Calculated properties

Q: What does DFT-PBEsol give for As4 Cd2 Pb1 Si1 [I-42m]?
A: The DOS near E_F (about ±0.2 eV) is 0.203 states/eV per atom.

Q: What does DFT-r2SCAN give for Cu2NiSn [R3m]?
A: The DOS near E_F (about ±0.2 eV) is 0.402 states/eV per atom.

Task: estimate the DFT-r2SCAN result for Cu1 In1 Pd1 Ti1 [F-43m].
Answer: DOS near E_F (about ±0.2 eV) 0.485 states/eV per atom, average Fermi velocity 3.531 10⁵ m/s, shear modulus (VRH average) 37.35 GPa, VRH-averaged elastic modulus E 103.3 GPa, C11 161.2 GPa and C12 139.1 GPa

Task: estimate the LDA+SOC result for Ge2 W1 Zr2 [P4/mbm].
Answer: DOS near E_F (about ±0.2 eV) 0.260 states/eV per atom

Task: estimate the r²SCAN+SOC result for Co [Pm-3n].
Answer: DOS near E_F (about ±0.2 eV) 1.077 states/eV per atom, largest on-site spin moment 1.909 Bohr magnetons and largest magnitude of the atomic orbital moment μ_L 0.080 Bohr magnetons
When Co (phase not stated) is measured, the ordered moment is 1.71 μB (for Co, net of 3d and 4s parts, neutron diffraction).

Task: estimate the DFT-r2SCAN result for Ge1 Hf1 S2 Te2 [P-3m1].
Answer: DOS near E_F (about ±0.2 eV) 0.253 states/eV per atom

Q: What does TM give for Ba2 Co1 Se6 Sr1 [Fm-3m]?
A: The DOS near E_F (about ±0.2 eV) is 1.278 states/eV per atom, the spin polarisation in the vicinity of the Fermi level is -25.78 % and the largest on-site spin moment is 0.257 Bohr magnetons.

Q: What does DFT-PBEsol give for Al1 Pt8 [I4/mmm]?
A: The DOS near E_F (about ±0.2 eV) is 0.909 states/eV per atom.

Q: What does rMS-RPBEl give for Au4 Ge1 [P4/nbm]?
A: The DOS near E_F (about ±0.2 eV) is 0.229 states/eV per atom.

Q: What does r²SCAN+rVV10 give for Co1 Ti2 Zn1 [P4/mmm]?
A: The DOS near E_F (about ±0.2 eV) is 0.860 states/eV per atom and the average Fermi velocity is 2.692 10⁵ m/s.

Task: estimate the DFT-HSE06 result for TiAu4 [I4/m].
Answer: DOS near E_F (about ±0.2 eV) 0.366 states/eV per atom

Task: estimate the DFT-PBEsol result for Bi1 Cu1 S2 [I-42d] (at the lattice parameters of CuInS2).
Answer: DOS near E_F (about ±0.2 eV) 0.145 states/eV per atom

Q: What does MGGAC give for Ta6Te3S [Amm2] (at 6 GPa)?
A: The DOS near E_F (about ±0.2 eV) is 0.587 states/eV per atom.

Task: estimate the DFT-PBEsol result for Bi1 Ge2 Sb1 Te6 [Cm].
Answer: DOS near E_F (about ±0.2 eV) 0.334 states/eV per atom

Q: What does r²SCAN+SOC give for BeNi2Si [P4/mmm]?
A: The DOS near E_F (about ±0.2 eV) is 0.416 states/eV per atom.

Q: What does LAK give for WMoGeSi3 [P4mm] (+0.75% biaxial strain in the (001) plane)?
A: The DOS near E_F (about ±0.2 eV) is 0.070 states/eV per atom.